compound & symmetry & case & theory & remark & result \\
\hline
beta-silicon nitride & - & complex formed by a vacancy on the N sublattice and a C dopant on a Si site (V$_{N}$–C$_{Si}$), charge 0, spin 1/2, on the N site with 3 Si at a mean 1.73 Å, about Cs symmetry, nucleus: N with 1 C at 1.46 Å and 2 Si at 1.76 to 1.78 Å, 1.46 Å from the atom with the most spin, mean of 2 alike & HSE & the sign means little, as η is near 1 & quadrupolar coupling constant C$_Q$ for nitrogen-14 -3.56 MHz; η$_Q$ 0.93 \\
wurtzite aluminum nitride & P6$_3$mc, #186 & As dopant on a N site (As$_{N}$), charge +2, spin 1, about Cs symmetry, nucleus: N with 4 Al at 1.84 to 1.90 Å, 3.28 Å from the atom with the most spin, mean of 2 alike & r2SCAN on HSE06 geometries & - & quadrupolar coupling constant C$_Q$ for nitrogen-14 -0.23 MHz; N↑ − N↓ in the atom's Voronoi cell 0.056 electrons \\
Si2N2O & Cmc21 & B on Si's site next to a vacancy of O, charge 0, spin 1/2, about C1 symmetry, nucleus: N with 3 Si at 1.72 to 1.74 Å, 1.74 Å from the atom with the most spin & r2SCAN on HSE06 geometries & - & quadrupolar coupling constant C$_Q$ for nitrogen-14 -1.92 MHz; N↑ − N↓ in the atom's Voronoi cell 0.088 electrons \\
wurtzite gallium nitride & - & nitrogen–gallium divacancy (V$_{N}$–V$_{Ga}$), charge +1, spin 1/2, about C1 symmetry, nucleus: N with 4 Ga at 1.94 to 1.96 Å, 2.98 Å from the atom with the most spin & r2SCAN on HSE06 geometries & - & quadrupolar coupling constant C$_Q$ for nitrogen-14 0.06 MHz; N↑ − N↓ in the atom's Voronoi cell 0.037 electrons \\